Mg₂Sc₂Li [I4/mmm] / WC / electronic DOS in a window of about ±0.2 eV centered on the Fermi energy: 1.041 states/eV per atom
BaCaSnBiO₆ [F-43m], on the lattice of BaSrSnBiO6 / rSCAN / electronic DOS in a window of about ±0.2 eV centered on the Fermi energy: 0.109 states/eV per atom
Mo₂RhCo₅ [Amm2] / r²SCAN / electronic DOS in a window of about ±0.2 eV centered on the Fermi energy: 0.593 states/eV per atom / spin polarization near the Fermi level: 18.47 % / largest local spin magnetic moment μ_spin: 1.054 Bohr magnetons
AlPd₆Te [P4/mmm], on the lattice of ScPd6Te / r²SCAN / electronic DOS in a window of about ±0.2 eV centered on the Fermi energy: 0.558 states/eV per atom / Hill shear modulus: 35.39 GPa / VRH-averaged elastic modulus E: 97.29 GPa / C11: 170.9 GPa / C12: 114.1 GPa / C13: 108.7 GPa
CoPt₂In₃ [P-3m1] / HSE / electronic DOS in a window of about ±0.2 eV centered on the Fermi energy: 0.229 states/eV per atom / spin polarization near the Fermi level: -6.01 % / largest local spin magnetic moment μ_spin: 1.913 Bohr magnetons
Mg₂TaPt₄Si₃ [P-4m2] / r2SCAN+SOC (remark: doubtful) / electronic DOS in a window of about ±0.2 eV centered on the Fermi energy: 0.329 states/eV per atom
Na₂MnI₆ [Fm-3m] / HSE / electronic DOS in a window of about ±0.2 eV centered on the Fermi energy: 0.271 states/eV per atom / spin polarization near the Fermi level: 39.57 % / largest local spin magnetic moment μ_spin: 4.023 Bohr magnetons
NbIr2Co [P4/mmm] / GGA-PBEsol / electronic DOS in a window of about ±0.2 eV centered on the Fermi energy: 0.526 states/eV per atom / average band velocity magnitude at EF: 4.788 10⁵ m/s
Nb5Mo [Cmmm] / LDA / electronic DOS in a window of about ±0.2 eV centered on the Fermi energy: 1.279 states/eV per atom
TaRu [P4/mmm], at 12 GPa / GGA-PBEsol / electronic DOS in a window of about ±0.2 eV centered on the Fermi energy: 0.959 states/eV per atom / average band velocity magnitude at EF: 5.170 10⁵ m/s
Mn₅Co [Pmmm] / GGA-PBEsol / electronic DOS in a window of about ±0.2 eV centered on the Fermi energy: 1.023 states/eV per atom
Ni₃Ge [P6₃/mmc] / r2SCAN+rVV10 / electronic DOS in a window of about ±0.2 eV centered on the Fermi energy: 0.642 states/eV per atom
Mg₂ZrAu₂Ga₂ [R-3m] / LAK / electronic DOS in a window of about ±0.2 eV centered on the Fermi energy: 0.376 states/eV per atom
TiAu4 [I4/m], +3% uniaxial strain along [110] / vdW-DF3-opt1 / electronic DOS in a window of about ±0.2 eV centered on the Fermi energy: 0.611 states/eV per atom
TaNb₂W₄Ti [R-3m] / GGA-PBEsol / electronic DOS in a window of about ±0.2 eV centered on the Fermi energy: 0.870 states/eV per atom / Hill shear modulus: 79.20 GPa / VRH-averaged elastic modulus E: 214.1 GPa / C11: 341.2 GPa / C12: 191.8 GPa / C13: 191.0 GPa
Sc₄RuPd₂Zn [R-3m] / mBEEF / electronic DOS in a window of about ±0.2 eV centered on the Fermi energy: 0.536 states/eV per atom